Formula & Symmetry & Theory & Remark & Result \\
\hline
Ba₂InMnO₅ & Ima2, orthorhombic & r²SCAN & - & max. atomic spin moment ms 3.760 Bohr magnetons \\
LuScTe2 & P-3m1 & rMS-RPBEl & doubtful: the cell isn't fully relaxed & cell volume per atom 26.4 A^3/atom \\
Mg₂NaAlSe₄ & I4̄2m, tetragonal & r²SCAN & - & Hill shear modulus 14.01 GPa; aggregate Young's modulus Y (VRH) 37.90 GPa; elastic stiffness constant C11 67.52 GPa; elastic stiffness constant C12 35.27 GPa; elastic stiffness constant C13 39.25 GPa \\
KBaHgBi & F4̄3m, cubic & RPA@r2SCAN & - & formation energy per atom -0.72 eV per atom \\